P-31c Ti3O(0001) on Fm-3m K2S(111)
functional: r2SCAN+rVV10 with HSE06 band edges
remark: this method failed a lab check: a barrier's change between two metals on one substrate
n-type barrier height: -0.18 eV
p-type barrier height: 3.53 eV

ThSe(100) (Fm$\bar{3}$m) on K$_2$S(110) (Fm$\bar{3}$m)
functional: r2SCAN+rVV10 with HSE06 band edges
remark: this method failed a lab check: a barrier's change between two metals on one substrate
n-type barrier height: 0.23 eV
p-type barrier height: 3.13 eV